DFT results

When Sr3Fe2O5 [Immm] (transition: Néel) is calculated with HSE06 fit to orders, Monte Carlo, the Néel temperature TN from a fit to HSE06 energies of magnetic orderings is 206 K.

In the lab, CdTe (F-43m) shows a cohesive energy of 96 kcal/mol (four-coordinate structure). In the lab, CdTe (cubic, F-43m) shows a density of 5.86 g/cm³. When zinc-blende CdTe [F-43m] (no spin) is calculated with r2SCAN+rVV10, the calculated density is 5.75 g/cc and the energy of cohesion is 2.43 eV per atom.

We ran r²SCAN on the (01-15) surface of KPtBi2 [R3m] and found that its E_surf is 0.41 J m⁻².

We ran r²SCAN on Cs2AgF4 [Cmce] and found that its calculated density is 5.02 g/cc, its signed distance to the hull of all other phases (positive above) is -8 meV/atom and its energy of cohesion is 3.42 eV per atom.

When ordered WTe0.5Se1.5 [P3m1] is calculated with r2SCAN+rVV10, the magnetic moment is 0.00 μ_B/atom.

We ran diffusion Monte Carlo on cohesion (with LDA's fixed nodes) on Y2Si3O3N4 melilite and found that its diffusion Monte Carlo cohesive energy is 6.58 eV per atom.

When Cu2InGaTe4 [I-4] is calculated with r2SCAN+rVV10, the ΔEf is -0.32 eV per atom.

We ran r2SCAN+U on SnV3O9 [Cc] and found that its cell volume per atom is 16.2 A^3/atom.